DFT results

According to r2SCAN, the titanium-hydrogen pair (Ti_Hf–H_i) in HfO2 (Pca2_1) (charge -2, C1 symmetry) has an interatomic distance d_H–Hf from the defect H, averaged over 2 adjacent Hf atoms of 1.950 angstrom and a total spin magnetic moment of 1 μ_B. At the RPBE on r²SCAN geometries level, Ge on Ta's site in TaN (P-62m) (the lowest of the inequivalent sites) (remark: not checked against measurements; may not be converged with the cell's size) shows a defect formation energy of dissolved Ge, chemical potentials fixed by bulk Ge and bulk Ta of 3.34 eV. At the rev-vdW-DF2 level, the band of the Hf-O stretch of O bonded to Hf and Zn (mixed with the motion of the slab's own bonds; one mode per cell) at the reacting site after the step Zn-O-H* + Hf(NMe2)4 → Zn-O-Hf(NMe2)3* + HNMe2 (earlier: ZnMe2 binds at O-H and loses Me as CH4, then H2O replaces the grafted group's Me with OH, releasing CH4) on alpha-cristobalite SiO2 (101) surface carrying 4.9 × 10¹⁴ single silanols/cm² (1.6 nm² cell) (remark: such values missed their lab check in r2SCAN+rVV10; the product may have lower forms; less sure, as it couples to atoms that were held) shows a harmonic vibrational frequency of 720 cm-1. At the PBEsol on r²SCAN geometries level, the model's only W atom bonded to ten W and one Al in the electrode in a stack of a-Al2O3 with W(110) top and bottom electrodes (remark: atoms' shifts narrowly missed their lab check; one small model of the interface; the stack has a lower, rebuilt form) shows a W 4f initial-state BE shift from the mean line within the electrode of -0.40 eV. At the PBEsol on r²SCAN geometries level, Be migration by the vacancy mechanism in TiSi2 (Cmcm) (on Si's site, paired with a vacancy of Si, axes a < c < b) (remark: the same calculation in r2SCAN missed its lab check) shows an activation energy of diffusion at a fixed vacancy concentration of 1.17 eV. According to r²SCAN+rVV10, the reaction Sr-O + NH3 → Sr-NH2 + H-O of one molecule with one Sr-O bond in a-SrTiO3 (at one 2.5 Å bond picked as typical, with the attacked Sr bonded to 8 O, and the leaving O to 1 Ti and 3 Sr at angles of 94°, 106° and 114° to the bond, before the molecule comes) (remark: a learned potential made the glass) has a Bader atomic charge Q of the attacked strontium centre of 1.59 e and a QTAIM charge of the leaving O atom of -1.28 e. According to r²SCAN+rVV10//rev-vdW-DF2, NH2NH adsorbed on a Rh(111) slab already carrying 2.5 Me-amd per nm² (1.57 nm² cell, Me-amd: N,N'-dimethylacetamidinate) (remark: the same calculation in rev-vdW-DF2 missed its lab check on clean surfaces; the slab's lower magnetic state isn't used; the clean surface's cell may differ in width) has a shift in adsorption energy vs. the clean surface (positive if weaker) of 0.25 eV. According to LAK on r²SCAN geometries, a Zn atom (bonded to 4 O; 2.95 Å from the defect) at an O vacancy holding one H (charge -1; as H on metal; the missing O was bonded to 1 In, 1 Ga and 2 Zn; nearest metals Zn at 1.6 Å, Zn at 1.8 Å, Ga at 2.2 Å, In at 2.3 Å and Zn at 2.6 Å) in amorphous In-Ga-Zn oxide (In:Ga:Zn = 1:3:6) (remark: such values missed their lab check; a learned potential made the glass; it may ionize in a larger cell; metals trap two of the electrons, and in HSE06 such forms are almost never as stable as charge +1) has a ⁶⁷Zn quadrupolar coupling constant C_Q of 19.2 MHz.